Q: What does r2SCAN+rVV10 give for the reaction Ge-Se + NH3 → Ge-NH2 + H-Se of one molecule with one Ge-Se bond in a-GeSe (at one 2.4 Å bond picked as typical, with the attacked Ge bonded to 2 Se and 2 Ge, and the leaving Se to 2 Ge at an angle of 96° to the bond, in the product) (remark: a learned potential made the glass; other bonds change too; the attacked bond doesn't fully break)?
A: The distance from the attacked Ge to the leaving Se is 2.59 Å, the distance from the attacked Ge to the molecule's N is 2.19 Å, the distance from the molecule's N to the transferred H is 2.66 Å and the distance from the leaving Se to the transferred H is 1.49 Å.